DFT results

Within r²SCAN+rVV10//rev-vdW-DF2, the reaction CF3C(O)2CHC(CF3)O* → hfac* + O* on Rh(111) (hfac: hexafluoroacetylacetonate) (remark: the same calculation in rev-vdW-DF2 missed its lab check; the slab's lower magnetic state isn't used) is found to have an activation barrier from the adsorbed reactant of 0.31 eV.
AlCl_ads → Al_ads + Cl_ads on the (111) surface of copper was studied in optB88-vdW//rev-vdW-DF2 (remark: the same calculation in rev-vdW-DF2 missed its lab check), where its activation barrier from the adsorbed reactant equals 0.96 eV and its energy of the transition state relative to the gas-phase reactant equals -1.13 eV.
BH_ads → B_ads + H_ads on the (110) surface of molybdenum was studied in r²SCAN+rVV10//rev-vdW-DF2 (remark: the same calculation in rev-vdW-DF2 missed its lab check), where its activation barrier from the adsorbed reactant equals 0.39 eV.
Within optB88-vdW//rev-vdW-DF2, CH2CHCCH(ad) → CH2CHCC(ad) + H(ad) on β-Mo2N(001) (Mo/N-terminated) (remark: the same calculation in rev-vdW-DF2 missed its lab check; the program warned about an electronic state) is found to have an activation barrier from the adsorbed reactant of 0.49 eV and an energy of the transition state relative to the gas-phase reactant of -3.01 eV.